Calculated properties

At the r2SCAN+rVV10 level, Rb2KScBr6 (space group C2/m) shows a hole mass (along b) of 1.1 m_e, a hole mass (at 4° from c) of 6.6 m_e and a hole mass (at 4° from the normal to the bc plane) of 47 m_e.

According to r2SCAN meta-GGA, Ag1 Ca1 O6 Se2 (space group C2/c, No. 15) has a hole mass (along b) of 33 m_e.

According to r2SCAN meta-GGA, Cs2PdH4F10 (space group P21/c) has a hole mass (at 5° from c) of 47 m_e and a hole mass (along b) of 48 m_e.

According to r2SCAN+rVV10, Cl7 Lu3 S1 (space group P3m1, No. 156) has a hole mass (along c) of 3.2 m_e.

According to r2SCAN meta-GGA, orthorhombic BaSi2 (space group Pnma) has a hole mass (along a) of 0.43 m_e, a hole mass (along c) of 0.92 m_e and a hole mass (along b) of 0.94 m_e.

At the r2SCAN meta-GGA level, LiMg(NH3)2(BH4)3 (space group P63/m) shows a hole mass (in the ab plane) of 4.5 m_e and a hole mass (along c) of 5.0 m_e.

At the r2SCAN+U level, Li₂VF₅·H₂O (space group P-1, No. 2) shows a hole mass (normal to the ac plane) of 18 m_e.

According to r2SCAN meta-GGA, Cu1 Fe2 S4 (space group R3m, No. 160) has a hole mass (in the ab plane) of 1.1 m_e and a hole mass (along c) of 3.5 m_e.